Formula; Case; Functional; Remark; O 1s BE shift (initial state only) vs. mean O BE of the defect-free film [eV]; Initial-state O 1s core-level binding energy shift relative to the same atom in the defect-free structure [eV]
amorphous In-Ga oxide (In:Ga = 1:5); "O atom (bonded to 3 Ga; 2.65 Å from the defect) at interstitial H (charge -1; as H on metal; nearest metals Ga at 1.6 Å, Ga at 2.1 Å, In at 2.9 Å, Ga at 3.0 Å and Ga at 3.0 Å)"; DFT (r2SCAN); "not checked against measurements; a learned potential made the glass; usually not the lowest form at this charge; without the cell's charged background, about 0.2 eV higher per unit of positive charge; with the core hole its sign may differ"; -0.40; -0.34